First-principles data

r2SCAN predicts that ZrMo3N(110) surface (P4/mmm) has a surface energy of 2.3 J/m2. r²SCAN+rVV10 predicts that the (11-20) surface of LiZnIn3Bi4 (R3m) has a surface energy of 0.5 J/m2. r2SCAN predicts that MgB12H9(011) surface (P1) (remark: may be polar) has a surface energy of 0.6 J/m2. r2SCAN gives Cu4I3Br(001) surface (Pm) a surface energy of 0.0 J/m2. r2SCAN gives Re2TcO6(10-11) surface (P-31m) a surface energy of 1.6 J/m2. r2SCAN gives V9Os3Ir2B22(10-19) surface (P-6m2) a surface energy of 2.7 J/m2. r2SCAN gives Lu2Fe3Co4B3(10-13) surface (P6/mmm) a surface energy of 2.5 J/m2. r2SCAN predicts that the (011) surface of Zr6MnRu3Al2O2 (Imm2) has a surface energy of 2.0 J/m2. r2SCAN gives Pt2In3Al(411) surface (Ibam) a surface energy of 1.0 J/m2. r2SCAN predicts that Na2MgPb(110) surface (Cmcm) has a surface energy of 0.3 J/m2. r2SCAN gives the (010) surface of Cs2MnS2 (Ibam) a surface energy of 0.1 J/m2. r2SCAN gives HfPt6In(110) surface (Fm-3m) a surface energy of 2.0 J/m2.